Calculated properties

At the HSE06 hybrid DFT level, Ga2Al3BSb2As4 [Cm] (remark: doubtful: it includes the strain energy of another functional's geometry) shows a ΔH_mix relative to Ga2Al3BAs6 (Cm) and Ga2Al3BSb6 (Cm) of 53.09 meV/atom.